Within PBEsol, Cl diffusion along the coincidence interface of Cu(111) with Al-terminated α-Al2O3(0001) (matched at 13:4 surface cells, rotated by 13.9°, Al2O3 strained by -4.2% and -4.2%) (remark: the same calculation in r2SCAN missed its lab check; an idealized interface; metastable, as the host can rebuild around the defect; the cell's two interfaces act on each other across the thin layer) is found to have a relative energy of the Cl interstitial or interstitialcy, referenced to the most stable Cl state there of 0.75 eV.